{"formula": "In₃Ga₄PAs₆", "sg": "P1", "case": "neutral gallium antisite on the indium site (Ga_In) (next to 3 As and 1 P), relative to the pure elements, supercell of 28 atoms", "xc": "r2SCAN", "formation energy E_f [eV]": -0.17}
{"formula": "Sr₃Ga₂O₆(101) surface", "sg": "I4/mmm", "case": "thickness t = 7.6 Å", "xc": "PBEsol", "γ_surf [J/m2]": 0.85}
{"formula": "In2PAs", "sg": "P4/mmm", "case": "(110) surface, 8.3 Å film", "xc": "r2SCAN", "γ_surf [J/m2]": 0.46}
{"formula": "Pb₆S₂SeTe₃", "sg": "C2", "case": "neutral tellurium self-interstitial (Teᵢ), relative to the pure elements, supercell of 36 atoms", "xc": "r2SCAN", "formation energy E_f [eV]": 2.10}
{"formula": "Ta₂VO₆", "sg": "Cm", "xc": "r2SCAN", "mean V–neighbor distance (6 nearest neighbors) [Å]": 2.087}
{"formula": "YScB4", "sg": "P6/mmm", "case": "neutral C interstitial, 24-atom cell, from the pure elements", "xc": "rev-vdW-DF2", "remark": "doubtful: it includes the strain energy of another functional's geometry", "formation energy E_f [eV]": 2.13}
{"formula": "BiSF", "sg": "P3m1", "case": "freestanding sheet, 3-layer slab", "xc": "HSE12", "remark": "doubtful", "ionization potential [eV]": 7.77}
{"formula": "ZrCu2Ga", "sg": "P63/mmc", "xc": "PBEsol", "remark": "without LO-TO splitting", "highest Γ-point phonon frequency [1/cm]": 231}
{"formula": "Ag₂PbMnCl₆", "sg": "R3̄", "xc": "r2SCAN", "lattice parameter a [Å]": 6.772, "lattice constant c [Å]": 19.66}
{"formula": "Ca₃MgPd₈", "sg": "Cm", "case": "neutral palladium vacancy (V_Pd) (site 4 of 4), relative to the pure elements, supercell of 36 atoms", "xc": "PET-OMAD-S (machine-learned potential)", "formation energy E_f [eV]": 1.65}
{"formula": "Ti4Pt4AlInSb2", "sg": "I-4", "xc": "PET-OMat-S+D3(BJ) (machine-learned potential)", "volume [A^3/atom]": 18.9}
{"formula": "Ti2W3", "case": "(0001) film, about 9 Å thick ({111} on the underlying cubic axes), with Ta for the outermost Ti", "xc": "LDA", "average DOS within approximately ±0.2 eV of the Fermi level [states/eV per atom]": 0.743}
{"formula": "YLu₃Sc₄In₂N₁₀", "sg": "C2", "xc": "r2SCAN", "ΔEf [eV per atom]": -1.68}
{"formula": "HfSn3S6Se2", "sg": "P3m1", "case": "neutral Sn interstitial, 36-atom cell", "xc": "r²SCAN+D3(BJ)", "remark": "doubtful: the moment doesn't fit the electron count, so bands are partly filled on this k-mesh", "M_tot per cell [μB]": 0.625, "maximum local spin moment [μB]": 0.035}
{"formula": "ordered Ba₀.₅Sr₀.₅F(112̄0) surface", "sg": "R3̄m", "case": "thickness t = 4.4 Å", "xc": "r2SCAN", "⟨dNN⟩ [Å]": 2.410, "separation of the film's two opposite outermost atomic planes [Å]": 2.458, "shortest interatomic distance [Å]": 2.359}
{"formula": "ZrNiBi", "sg": "Cmcm", "case": "freestanding sheet, 2-layer slab", "xc": "r²SCAN+rVV10", "average DOS within approximately ±0.2 eV of the Fermi level [states/eV per atom]": 0.541}